DFT results

In on Ga's site next to a vacancy of Ga in β-Ga2O3 (C2/m) (charge -1, spin 1, on the Ga site with 4 O at a mean 1.84 Å and the Ga site with 6 O at a mean 2.00 Å, about Cs symmetry, nucleus: Ga with 6 O at 1.97 to 2.00 Å, part of the defect, 3.78 Å from the atom with the most spin) was studied in hybrid DFT (HSE06) (remark: the isotropic part lacks core polarization), where its ⁶⁹Ga isotropic hyperfine coupling equals -1.75 MHz and its dipolar hyperfine coupling T(⁶⁹Ga) (A∥ = A_iso + 2T) equals 0.37 MHz.